First-principles data

Crystal; Symmetry; System; Theory; Remark; Magnetic moment per atom [μ_B/atom]
Mn-Co-Ni compound Mn2CoNi; #123; (110) facet, 4.0 Å thin film; DFT (PBEsol); doubtful; 2.23
Ru-Co-Ni compound Ru2CoNi; #47; (110) facet, 6.3 Å thin film; r2SCAN+rVV10; doubtful; 0.40